First-principles data

Crystal, Space group, System, Functional, Remark, 3D migration barrier [eV], Energy of the highest solute–vacancy exchange transition state above the lowest-energy solute–vacancy pair [eV]
HfN, Fm-3m, "Zn migration by the vacancy mechanism, on Hf's site, paired with a vacancy of Hf", RPBE on r2SCAN geometries, not checked against measurements; activation energies built on it missed their lab check, 3.52, 0.45